Crystal  Space group  System  Theory  Remark  Result  experiment
MgScInS4  Imma  Sb substituting for S (next to 1 In, 2 Mg and 1 Sc), 1 in 16  HSE06  doubtful  total spin magnetic moment of the cell 1 Bohr magnetons; largest atomic spin magnetic moment 0.502 Bohr magnetons  -
tetragonal SrVCoP2  I-4m2  (100) facet, film thickness 7.6 Å  PBEsol  -  magnetic moment per atom 0.12 μB per atom  -
RuIr2Co2  -  (0001)-oriented film, slab thickness of about 10 Å, indexed in the ordered cell, Ir atoms nearest the surface replaced with Ag  optB86b-vdW  -  magnetic moment per atom 0.46 μB per atom  -
monoclinic CdHg4Se2S3  C2  -  HSE06  -  calculated E_gap 0.46 eV  -
triclinic Nb5S2  P-1  S(Nb)^0 (13-fold site), periodic cell with 28 atoms  PBEsol  -  electronic density of states near the Fermi level (within about 0.4 eV) 0.695 states/eV per atom  -
cubic NbRu2Al  Fm-3m  Mo(Nb), 1/8 substitution  HSE06  -  electronic density of states near the Fermi level (within about 0.4 eV) 0.160 states/eV per atom  -
monoclinic Ga5Al3P6As2  Cm  Si(P) (site 4 of 6), 1/12 substitution  HSE06  doubtful: it includes the strain energy of another functional's geometry  substitution energy 2.24 eV  -
tetragonal Cs2SrF4  I4/mmm  K(Cs), 1/10 substitution  HSE06  -  calculated largest energy gap near the Fermi level 7.552 eV; calculated energy separation between the highest filled and lowest empty states 7.552 eV  -
tetragonal V3Mo4  I4/mmm  (100) facet, film thickness 7.6 Å  BEEF-vdW  doubtful: it includes the strain energy of another functional's geometry  E_surf 3.23 J/m2  -
Hf2CrB6  P6/mmm  (10-10) surface, 9.2 Å film  HSE06  -  magnetic moment per atom 0.19 μB per atom  -
hexagonal barium nickelate (BaNiO3)  P63mc  -  r2SCAN  -  calculated largest energy gap near the Fermi level 1.574 eV; calculated energy separation between the highest filled and lowest empty states 1.574 eV  -
tetragonal LiMnSb  P4/nmm  Li(Mn)^0, periodic cell with 24 atoms  r2SCAN+rVV10  doubtful: the moment doesn't fit the electron count, so bands are partly filled on this k-mesh  total spin magnetic moment of the cell 4.439 Bohr magnetons; largest atomic spin magnetic moment 4.323 Bohr magnetons  -
orthorhombic Ca2LaCu4Si4  Immm  V(Cu)^0 (3-fold site), periodic cell with 33 atoms  HISS  -  electronic density of states near the Fermi level (within about 0.4 eV) 0.334 states/eV per atom  -
hexagonal Hf3Ti3Ge2Si  P-62m  (10-10) facet, film thickness 12.1 Å  PBEsol  -  WF 3.84 eV  -
cubic Au12Zn3Cu  Im-3m  -  PBEsol  -  average volume per atom 16.1 Å³/atom  -
La3ScO6  Cmc21  N substituting for O (site 1 of 4), 1 in 24  RS-DDH  doubtful  calculated largest energy gap near the Fermi level 2.865 eV  -
delafossite ScCuO2  R-3m  Ge(O), 1/14 substitution  r2SCAN+D3(BJ)-ATM  -  substitution energy 7.63 eV  -
monoclinic pentavanadium octasulfide (V5S8)  C2/m  Ag(V) (site 3 of 3), 1/10 substitution  r2SCAN  -  spin polarization near the Fermi level 85.85 %; total spin magnetic moment of the cell 14 Bohr magnetons; largest atomic spin magnetic moment 1.776 Bohr magnetons  -
CoAuAgSn2  P3m1  -  PBEsol  -  E_form 0.03 eV/atom  -
tetragonal CaAu6Si2  P4/mmm  V(Si)^0, relative to the pure elements, supercell of 36 atoms  r2SCAN  -  formation energy E_f 1.21 eV  -
triclinic In3Ga3P4As2  P1  Ge(As) (site 1 of 2), 1/6 substitution  r2SCAN  -  unit-cell edge length a 4.043 angstrom; lattice parameter b 8.183 angstrom; lattice parameter c 9.127 angstrom; mean dopant-site bond length (CN = 4) 2.510 angstrom; relative change in volume per atom -0.063 %  -
MnFe6Ge6  P6/mmm  Ga substituting for Ge (site 1 of 3), 16.7% Ga  HSE06  -  electronic density of states near the Fermi level (within about 0.4 eV) 0.364 states/eV per atom; spin polarization near the Fermi level -12.32 %; total spin magnetic moment of the cell 19.51 Bohr magnetons; largest atomic spin magnetic moment 4.266 Bohr magnetons  -
CaGe2O5  Pbam  Ni substituting for Ge (6-fold site), 1 in 8  r2SCAN  -  calculated energy separation between the highest filled and lowest empty states 1.585 eV  -
orthorhombic HfW2RuO8  Cmm2  Cl(O) (site 1 of 4), 1/16 substitution  AM05  -  electronic density of states near the Fermi level (within about 0.4 eV) 0.378 states/eV per atom  -
monoclinic TiMo2S3Se3  Cm  P(S) (next to 1 Mo and 2 Ti), 1/9 substitution  rVV10  -  substitution energy 1.74 eV  -
ScNiSi3  Cmmm  neutral Sc interstitial, 50-atom cell, from the pure elements  HSE06  doubtful: it includes the strain energy of another functional's geometry  formation energy E_f 1.24 eV  -
rutile-type ruthenium dioxide  -  (110) facet, film thickness 6.3 Å  PBEsol  -  WF 5.57 eV  RuO2 (tetragonal, P42/mnm): work function = 5.2 eV
tetragonal La5InTe4  I4/m  Se(Te), 1/16 substitution  HSE06  doubtful: it includes the strain energy of another functional's geometry  substitution energy -0.57 eV  -
rhombohedral Hf2PtNiSi2  R3m  -  r2SCAN+rVV10  -  average volume per atom 17.2 Å³/atom  -
La2CoRhO6  R-3  (11-20) surface, 8.4 Å film  r2SCAN  -  mean NN distance 2.041 angstrom; film thickness (nucleus to nucleus) 7.661 angstrom; smallest interatomic separation 1.818 angstrom  -
hexagonal Zr2V3Ir  P63/mmc  (10-10) facet, film thickness 4.4 Å  PBEsol  -  electronic density of states near the Fermi level (within about 0.2 eV) 1.669 states/eV per atom  -
WPt  Amm2  Ir substituting for Pt (next to 4 Pt and 8 W), 1 in 18  r2SCAN  -  unit-cell edge length a 4.489 angstrom; lattice parameter b 8.453 angstrom; lattice parameter c 4.846 angstrom; mean dopant-site bond length (CN = 12) 2.785 angstrom; relative change in volume per atom -0.157 %  -